DFT results

| Compound | Space group | System | Theory | Result |
|---|---|---|---|---|
| CaIrSn | P4/nmm | biaxially strained by -1.5% in the (001) plane | optB86b-vdW | density of states within about 0.2 eV of the Fermi energy 0.512 states/eV per atom |
| wurtzite ZnSe | P63mc | +2% biaxial strain in the (11-20) plane, other dimensions held | GGA-PBEsol | strain energy per atom 7.621 meV per atom; mean biaxial stress (tension positive) 2.797 GPa |
| Mg3Zr2 | R-3m | - | r²SCAN | V/N 23.3 Å³ per atom |
| Ta2Fe2Ir3Rh | Fmmm | - | HSE | V/N 14.5 Å³ per atom |
| NaCdP | P-6m2 | - | GGA-PBEsol | B_0 37 GPa |
| MoPt4 | I4/m | under biaxial strain of +1% in the (001) plane, other dimensions fixed | MEAM (force field) | lowest Γ-point phonon frequency excluding acoustic modes (imaginary reported as negative) 97.03 cm⁻¹ |
| ZrPdSn | P6_3/mmc | - | r²SCAN+rVV10 | density of states within about 0.2 eV of the Fermi energy 0.666 states/eV per atom; total energy with respect to the F-43m structure 147.4 meV per atom |
| PbSWO6 | P3 | - | HSE | V/N 15.2 Å³ per atom |